Compound & Symmetry & System & Theory & Result \\
\hline
CoTi$_3$ & Cmcm, no. 63 & - & HSE12s & D(E) averaged from about 0.4 eV below to about 0.4 eV above E$_F$ 0.787 states/eV per atom \\
6R-tantalum(IV) sulfide & - & - & LDA & D(E) averaged from about 0.4 eV below to about 0.4 eV above E$_F$ 0.526 states/eV per atom \\
IrMg$_3$Ca$_2$ & P6$_3$/mmc, no. 194 & Zr atom occupying a Ca lattice site (Zr$_\text{Ca}$), 1 in 12 & SG4 & D(E) averaged from about 0.4 eV below to about 0.4 eV above E$_F$ 0.615 states/eV per atom \\
In$_2$Pt & Fm$\bar{3}$m, no. 225 & - & r2SCAN-L & D(E) averaged from about 0.4 eV below to about 0.4 eV above E$_F$ 0.382 states/eV per atom \\
ZnPt$_7$Si$_2$ & I4/mmm, no. 139 & - & r2SCAN & D(E) averaged from about 0.4 eV below to about 0.4 eV above E$_F$ 0.391 states/eV per atom \\
Hg$_{19}$Cs$_5$ & I4/m, no. 87 & Au atom occupying a Hg lattice site (Au$_\text{Hg}$) (4-fold site), 1 in 19 & MS0 & D(E) averaged from about 0.4 eV below to about 0.4 eV above E$_F$ 0.354 states/eV per atom \\
ordered Sc$_2$As$_{0.5}$Sb$_{0.5}$Bi & P2/m, no. 10 & - & PBEsol & D(E) averaged from about 0.4 eV below to about 0.4 eV above E$_F$ 0.264 states/eV per atom \\
PtCu3 & I4/mmm & Pd substituting for Cu (site 2 of 2), 1 in 24 & r2SCAN+SOC & D(E) averaged from about 0.4 eV below to about 0.4 eV above E$_F$ 0.420 states/eV per atom \\
Nb3Mo3CuAl & R3 & Au substituting for Cu, 1 in 4 & r2SCAN & D(E) averaged from about 0.4 eV below to about 0.4 eV above E$_F$ 1.013 states/eV per atom \\
TaNb14Sn & P4/mmm & neutral Nb vacancy (site 1 of 5), 32-atom cell & PBEsol & D(E) averaged from about 0.4 eV below to about 0.4 eV above E$_F$ 1.134 states/eV per atom \\
ordered SrMo$_{0.5}$W$_{0.5}$O$_3$ & C2/m, no. 12 & - & r2SCAN & D(E) averaged from about 0.4 eV below to about 0.4 eV above E$_F$ 0.358 states/eV per atom \\
Heusler GaRu$_2$V & - & Mn atom occupying a Ru lattice site (Mn$_\text{Ru}$), 1 in 16 & LDA & D(E) averaged from about 0.4 eV below to about 0.4 eV above E$_F$ 0.430 states/eV per atom \\
In$_2$Ag$_3$Au$_4$ & C2/m, no. 12 & - & OFR2 & D(E) averaged from about 0.4 eV below to about 0.4 eV above E$_F$ 0.300 states/eV per atom \\
Ca2ZrPd9 & P4/mmm & Co substituting for Pd (site 3 of 4), 1 in 18 & r2SCAN & D(E) averaged from about 0.4 eV below to about 0.4 eV above E$_F$ 0.520 states/eV per atom; spin polarization near the Fermi level -11.68 %; net magnetic moment of the simulation cell (spin only) 2.395 Bohr magnetons; highest spin magnetic moment among all atomic sites 2.092 Bohr magnetons \\
WNb$_5$ & Cmmm, no. 65 & - & PBEsol & D(E) averaged from about 0.4 eV below to about 0.4 eV above E$_F$ 1.181 states/eV per atom \\
Ni$_4$CoSi$_{10}$ & C2/m, no. 12 & Ge atom occupying a Si lattice site (Ge$_\text{Si}$) (site 1 of 5), 1 in 30 & mBEEF & D(E) averaged from about 0.4 eV below to about 0.4 eV above E$_F$ 0.216 states/eV per atom \\